Computed values

GGA-PBE run on YSc3In2N6 (Cm), uniaxial strain ε = -2.25% along [100] finished: ΔE vs. the undeformed cell = 4.557 meV atom⁻¹, uniaxial stress (+ tensile, − compressive) = -5.151 GPa
optB88-vdW run on half-Heusler hafnium nickel stannide (F-43m), uniaxial ε_[111] = -4.5%, ε_⊥ = 0 finished: ΔE vs. the undeformed cell = 28.08 meV atom⁻¹, uniaxial stress (+ tensile, − compressive) = -10.97 GPa
GGA-PBEsol run on ordered Ba0.5Sr0.5TiO3 (R3m), ε_biax = +1% in the (0001) plane finished: ΔE vs. the undeformed cell = 2.402 meV atom⁻¹, average in-plane normal stress (+ tensile, − compressive) = 3.373 GPa
PET-OMAD-S (machine-learned potential) run on silicon dioxide (SiO2) (P6222), uniaxial strain ε = -1.5% along [1-100] finished: ΔE vs. the undeformed cell = 1.107 meV atom⁻¹, uniaxial stress (+ tensile, − compressive) = -1.700 GPa